Within r2SCAN with HSE06's shift, amorphous Bi-Ta-Ti-O (cation ratio Bi:Ta:Ti = 53:38:9) (remark: a learned potential made the glass) is found to have a calculated optical band gap E_g from the Tauc plot of 3.86 eV and an index of refraction at 633 nm of 2.302.